Computed values

Crystal, Space group, System, Functional, Remark, Result
Si, -, C_Si–In_Si, DFT-HSE06, -, binding energy (positive means attraction) for Fermi level at the valence band maximum 0.66 eV; binding energy (positive means attraction) for Fermi level in the middle of the gap 0.69 eV; binding energy (positive means attraction) for Fermi level at the conduction band minimum 0.69 eV; binding energy (positive means attraction) for neutral defects 0.66 eV
h-BN, P6₃/mmc, V_B–Hᵢ, DFT-r2SCAN, v_B can rearrange into a lower defect, binding energy (positive means attraction) for V_B (q = -1) + Hᵢ (q = +1) → (V_B–Hᵢ) (q = 0) 3.38 eV; binding energy (positive means attraction) for V_B (q = -1) + Hᵢ (q = 0) → (V_B–Hᵢ) (q = -1) 5.14 eV; binding energy (positive means attraction) for V_B (q = -1) + Hᵢ (q = -1) → (V_B–Hᵢ) (q = -2) 3.94 eV
GaAs, -, Ga_As–Sn_Ga, DFT-HSE06, Ga_As–Sn_Ga(0) can rearrange into a lower defect, binding energy (positive means attraction) for Ga_As (q = -1) + Sn_Ga (q = +1) → (Ga_As–Sn_Ga) (q = 0) 0.79 eV
rutile GeO2, P42/mnm, N on O's site next to interstitial H, PBE0, N_O–H_i(+6) can rearrange into a lower defect; N_O–H_i(+6) may not be converged; the host may rearrange around N_O–H_i(+6); N_O(+5) can rearrange into a lower defect; N_O(+5) may not be converged; the host may rearrange around N_O(+5), binding energy (positive means attraction) for N_O (q = +5) + Hᵢ (q = +1) → (N_O–Hᵢ) (q = +6) -1.11 eV
bixbyite In₂O₃, Ia3̄, Ge_In–Hᵢ, PBE0, -, binding energy (positive means attraction) for Ge_In (q = +1) + Hᵢ (q = +1) → (Ge_In–Hᵢ) (q = +2) -0.14 eV
monoclinic ZrO2, P21/c, Sc on Zr's site next to a vacancy of O, DFT-HSE06, the host may rearrange around Sc_Zr(+1), binding energy (positive means attraction) for Fermi level at the host's own trapped hole's level 0.37 eV
monoclinic HfO₂, -, F_O–Nᵢ, DFT-HSE06, F_O–N_i(-2) can rearrange into a lower defect; F_O–N_i can rearrange into a lower defect; N_i(-3) can rearrange into a lower defect; the host may rearrange around N_i(-3); N_i can rearrange into a lower defect, binding energy (positive means attraction) for Fermi level at the conduction band minimum 1.29 eV
beta-Si₃N₄, P6₃/m, B_Si–B_Si, DFT-r2SCAN, -, binding energy (positive means attraction) for B_Si (q = -1) + B_Si (q = 0) → (B_Si–B_Si) (q = -1) 0.30 eV; binding energy (positive means attraction) for B_Si (q = -1) + B_Si (q = -1) → (B_Si–B_Si) (q = -2) -0.73 eV